DFT results

PBE run on hexagonal Ti-Al compound TiAl (P-6m2, No. 187), -0.8% equibiaxial strain in (11-20) finished: average DOS within approximately ±0.2 eV of the Fermi level = 1.288 states/eV per atom, mean Fermi velocity ⟨vF⟩ = 2.898 10⁵ m/s, E(ε) − E(0) = 0.725 meV/atom, mean in-plane stress σ∥ (positive = tensile) = -0.759 GPa
PBEsol run on Sr2TiNbO6 (P4/mmm), -2.4% uniaxial strain along [001] finished: average DOS within approximately ±0.2 eV of the Fermi level = 0.189 states/eV per atom, E(ε) − E(0) = 8.002 meV/atom, uniaxial stress σ (positive in tension) = -8.750 GPa
PBE run on cubic vanadium nickel silicide VNiSi (F-43m, No. 216), +1.5% equibiaxial strain in (111) finished: average DOS within approximately ±0.2 eV of the Fermi level = 1.309 states/eV per atom, mean Fermi velocity ⟨vF⟩ = 1.399 10⁵ m/s, spin polarization ratio near the Fermi energy = 81.59 %, maximum atom-resolved spin moment = 0.791 μB
WC run on ZrRuSiN (R3m) finished: average DOS within approximately ±0.2 eV of the Fermi level = 0.811 states/eV per atom, mean Fermi velocity ⟨vF⟩ = 2.206 10⁵ m/s
vdW-DF-cx run on monoclinic NbZr3Si2Ge2 (Pm, No. 6) finished: average DOS within approximately ±0.2 eV of the Fermi level = 0.430 states/eV per atom
RPBE run on hexagonal manganese phosphide Mn2P (P-62m, No. 189) finished: average DOS within approximately ±0.2 eV of the Fermi level = 1.010 states/eV per atom, spin polarization ratio near the Fermi energy = 52.15 %, maximum atom-resolved spin moment = 2.862 μB; vs measured: ordered moment = 0.02 μB (hexagonal, for Mn, 4.2 K, Mn I site)
r2SCAN run on γ-MoC (P-6m2, No. 187) finished: average DOS within approximately ±0.2 eV of the Fermi level = 0.193 states/eV per atom, mean Fermi velocity ⟨vF⟩ = 5.902 10⁵ m/s
PBEsol run on HfMoN2 (P-6m2) finished: average DOS within approximately ±0.2 eV of the Fermi level = 0.440 states/eV per atom, mean Fermi velocity ⟨vF⟩ = 4.649 10⁵ m/s
PBE run on AgGaSSe, sheet finished: average DOS within approximately ±0.2 eV of the Fermi level = 0.741 states/eV per atom, mean in-plane stiffness (2D Young's modulus) = 22.89 N/m
MS2 run on NaIn (C2/m) finished: average DOS within approximately ±0.2 eV of the Fermi level = 0.444 states/eV per atom
r2SCAN run on RuPd2NiSi4 (Pm), +2.4% uniaxial strain along [100] finished: average DOS within approximately ±0.2 eV of the Fermi level = 0.211 states/eV per atom
LDA run on TaSn2S6 (P-3m1), on the lattice of TaSn2Se6 finished: average DOS within approximately ±0.2 eV of the Fermi level = 0.309 states/eV per atom
TPSS run on Ba2N (R-3m) finished: average DOS within approximately ±0.2 eV of the Fermi level = 0.634 states/eV per atom, mean Fermi velocity ⟨vF⟩ = 2.796 10⁵ m/s
WC run on monoclinic Co-Ti-Al compound Co2TiAl4 (Cm, No. 8) finished: average DOS within approximately ±0.2 eV of the Fermi level = 0.631 states/eV per atom
PBEsol run on cubic Pt-Zn compound PtZn2 (Fm-3m, No. 225) finished: average DOS within approximately ±0.2 eV of the Fermi level = 0.291 states/eV per atom, mean Fermi velocity ⟨vF⟩ = 10.28 10⁵ m/s, Voigt–Reuss–Hill shear modulus = 18.12 GPa, polycrystalline Young's modulus (Hill) = 51.83 GPa, stiffness matrix element C11 = 135.9 GPa, stiffness matrix element C12 = 116.9 GPa
SCAN run on orthorhombic Nb-Cu-Al compound Nb2CuAl (Pmmm, No. 47) finished: average DOS within approximately ±0.2 eV of the Fermi level = 0.553 states/eV per atom, mean Fermi velocity ⟨vF⟩ = 4.281 10⁵ m/s